DFT results

Crystal; Case; Method; Remark; Result
isolated neutral Cu–Y atom pair; lowest electronic state found, relative to the separate atoms; scalar-relativistic CCSD(T); not checked against measurements; "interatomic potential at 0.8 Å 311.7 eV; interatomic potential at 1.8 Å 2.346 eV; interatomic potential at 2 Å -0.121 eV; interatomic potential at 2.2 Å -1.351 eV"
an isolated pair of neutral B and Si atoms; lowest electronic state found, relative to the separate atoms; scalar-relativistic Hartree-Fock; not checked against measurements; "interatomic potential at 1.3 Å 6.066 eV; interatomic potential at 1.4 Å 2.511 eV; interatomic potential at 1.5 Å 0.161 eV; interatomic potential at 1.6 Å -1.255 eV"
isolated neutral F–Lu atom pair; lowest electronic state found, relative to the separate atoms; scalar-relativistic ωB97M-V; not checked against measurements; "interatomic potential at 1.1 Å 31.03 eV; interatomic potential at 1.2 Å 16.51 eV; interatomic potential at 1.3 Å 7.052 eV; interatomic potential at 1.4 Å 0.926 eV; interatomic potential at 1.5 Å -2.940 eV; interatomic potential at 1.6 Å -5.271 eV"
an isolated pair of neutral Cu and Pt atoms; lowest electronic state found, relative to the separate atoms; scalar-relativistic r2SCAN; "not checked against measurements; lacks spin-orbit coupling, which matters here"; "interatomic potential at 1 Å 162.2 eV; interatomic potential at 1.1 Å 100.0 eV; interatomic potential at 1.2 Å 61.71 eV; interatomic potential at 1.3 Å 37.78 eV; interatomic potential at 1.4 Å 22.57 eV; interatomic potential at 1.5 Å 12.83 eV"
an isolated pair of neutral Cs and Hf atoms; lowest electronic state found, relative to the separate atoms; scalar-relativistic ωB97M-V; "not checked against measurements; lacks spin-orbit coupling, which matters here"; "interatomic potential at 2 Å 7.523 eV; interatomic potential at 2.2 Å 3.571 eV; interatomic potential at 2.4 Å 1.643 eV; interatomic potential at 2.6 Å 0.688 eV; interatomic potential at 2.8 Å 0.196 eV; interatomic potential at 3 Å -0.056 eV"
isolated neutral I–Hf atom pair; lowest electronic state found, relative to the separate atoms; scalar-relativistic PBE0; "not checked against measurements; lacks spin-orbit coupling, which matters here"; "interatomic potential at 1.8 Å 10.29 eV; interatomic potential at 2 Å 2.277 eV; interatomic potential at 2.2 Å -1.477 eV; interatomic potential at 2.4 Å -3.074 eV"
isolated neutral Mg–Sn atom pair; lowest electronic state found, relative to the separate atoms; scalar-relativistic ωB97M-V; not checked against measurements; "interatomic potential at 0.2 Å 10711.8 eV; interatomic potential at 0.25 Å 6593.2 eV; interatomic potential at 0.3 Å 4370.7 eV; interatomic potential at 0.35 Å 3049.0 eV; interatomic potential at 0.4 Å 2165.9 eV; interatomic potential at 0.45 Å 1558.0 eV"
isolated neutral Ar–Zn atom pair; lowest electronic state found, relative to the separate atoms; scalar-relativistic PBE0; not checked against measurements; "interatomic potential at 0.5 Å 1045.5 eV; interatomic potential at 0.6 Å 565.6 eV; interatomic potential at 0.7 Å 317.8 eV; interatomic potential at 0.8 Å 191.4 eV; interatomic potential at 0.9 Å 122.3 eV; interatomic potential at 1 Å 80.97 eV"
isolated neutral H–Ru atom pair; lowest electronic state found, relative to the separate atoms; scalar-relativistic r2SCAN; not checked against measurements; "interatomic potential at 0.6 Å 58.85 eV; interatomic potential at 0.7 Å 32.60 eV; interatomic potential at 0.8 Å 17.99 eV; interatomic potential at 0.9 Å 9.477 eV; interatomic potential at 1 Å 4.343 eV; interatomic potential at 1.1 Å 1.206 eV"
isolated neutral Nb–Rh atom pair; lowest electronic state found, relative to the separate atoms; scalar-relativistic MP2; "not checked against measurements; far from CCSD(T), as second order isn't enough"; "interatomic potential at 1.4 Å 17.34 eV; interatomic potential at 1.5 Å 6.759 eV"
neutral Al atom interacting with a second neutral Al atom in vacuum; lowest electronic state found, relative to the separate atoms; scalar-relativistic ωB97M-V; not checked against measurements; "interatomic potential at 1.4 Å 12.90 eV; interatomic potential at 1.5 Å 9.027 eV; interatomic potential at 1.6 Å 6.049 eV; interatomic potential at 1.8 Å 2.127 eV; interatomic potential at 2 Å 0.069 eV; interatomic potential at 2.2 Å -0.886 eV"
isolated neutral V–Se atom pair; lowest electronic state found, relative to the separate atoms; scalar-relativistic PBE0; not checked against measurements; "interatomic potential at 1.2 Å 44.44 eV; interatomic potential at 1.3 Å 28.16 eV; interatomic potential at 1.4 Å 16.81 eV; interatomic potential at 1.5 Å 9.241 eV; interatomic potential at 1.6 Å 4.174 eV; interatomic potential at 1.8 Å -1.314 eV"
an isolated pair of neutral Cr and Bi atoms; lowest electronic state found, relative to the separate atoms; scalar-relativistic MP2; "not checked against measurements; lacks spin-orbit coupling, which matters here"; "interatomic potential at 1.1 Å 132.7 eV; interatomic potential at 1.3 Å 59.29 eV; interatomic potential at 1.4 Å 39.66 eV; interatomic potential at 1.5 Å 26.46 eV; interatomic potential at 1.6 Å 17.51 eV; interatomic potential at 1.8 Å 7.039 eV"
isolated neutral Cu–Tc atom pair; lowest electronic state found, relative to the separate atoms; scalar-relativistic ωB97M-V; not checked against measurements; "interatomic potential at 0.7 Å 562.4 eV; interatomic potential at 0.8 Å 322.8 eV; interatomic potential at 0.9 Å 193.8 eV; interatomic potential at 1 Å 119.3 eV; interatomic potential at 1.1 Å 74.26 eV; interatomic potential at 1.2 Å 46.46 eV"
isolated neutral K–Zr atom pair; lowest electronic state found, relative to the separate atoms; scalar-relativistic r2SCAN; not checked against measurements; "interatomic potential at 0.6 Å 802.3 eV; interatomic potential at 0.7 Å 499.5 eV; interatomic potential at 0.8 Å 318.6 eV; interatomic potential at 0.9 Å 204.1 eV"
isolated neutral N–Ne atom pair; lowest electronic state found, relative to the separate atoms; scalar-relativistic PBE0; not checked against measurements; "interatomic potential at 2.2 Å 0.258 eV; interatomic potential at 2.4 Å 0.110 eV; interatomic potential at 2.6 Å 0.044 eV"
an isolated pair of neutral V and Ir atoms; lowest electronic state found, relative to the separate atoms; scalar-relativistic ωB97M-V; not checked against measurements; "interatomic potential at 0.7 Å 690.2 eV; interatomic potential at 0.8 Å 390.0 eV; interatomic potential at 0.9 Å 226.0 eV"
an isolated pair of neutral Be and Ar atoms; lowest electronic state found, relative to the separate atoms; scalar-relativistic CCSD(T); not checked against measurements; interatomic potential at 3.5 Å 0.013 eV
isolated neutral Ti–La atom pair; lowest electronic state found, relative to the separate atoms; scalar-relativistic r2SCAN; "not checked against measurements; r2SCAN's free Ti atom has a configuration that isn't the lowest in CCSD(T); r2SCAN's free La atom has a configuration that isn't the lowest in CCSD(T)"; "interatomic potential at 1 Å 159.3 eV; interatomic potential at 1.1 Å 101.8 eV; interatomic potential at 1.2 Å 66.54 eV; interatomic potential at 1.3 Å 43.16 eV; interatomic potential at 1.4 Å 27.46 eV; interatomic potential at 1.5 Å 17.02 eV"
isolated neutral Mo–Lu atom pair; lowest electronic state found, relative to the separate atoms; scalar-relativistic CCSD(T); "not checked against measurements; less sure, as one determinant describes the pair poorly"; "interatomic potential at 1.8 Å 2.446 eV; interatomic potential at 2 Å -0.291 eV"
isolated neutral Be–Cu atom pair; lowest electronic state found, relative to the separate atoms; scalar-relativistic LDA; not checked against measurements; "interatomic potential at 0.1 Å 8263.4 eV; interatomic potential at 0.125 Å 5760.9 eV; interatomic potential at 0.15 Å 4196.9 eV; interatomic potential at 0.2 Å 2399.8 eV; interatomic potential at 0.25 Å 1470.2 eV; interatomic potential at 0.3 Å 955.1 eV"
isolated neutral C–Cd atom pair; lowest electronic state found, relative to the separate atoms; scalar-relativistic ωB97M-V; not checked against measurements; "interatomic potential at 0.15 Å 9487.6 eV; interatomic potential at 0.2 Å 5576.5 eV; interatomic potential at 0.25 Å 3498.4 eV; interatomic potential at 0.3 Å 2290.9 eV; interatomic potential at 0.35 Å 1566.5 eV; interatomic potential at 0.4 Å 1116.3 eV"
isolated neutral K–Mo atom pair; lowest electronic state found, relative to the separate atoms; scalar-relativistic CCSD(T); "not checked against measurements; less sure, as one determinant describes the pair poorly"; "interatomic potential at 2.2 Å 1.460 eV; interatomic potential at 2.4 Å 0.494 eV; interatomic potential at 2.6 Å -0.109 eV; interatomic potential at 2.8 Å -0.473 eV; interatomic potential at 3 Å -0.669 eV"
isolated neutral Ar–Ru atom pair; lowest electronic state found, relative to the separate atoms; scalar-relativistic r2SCAN; not checked against measurements; interatomic potential at 3.25 Å 0.011 eV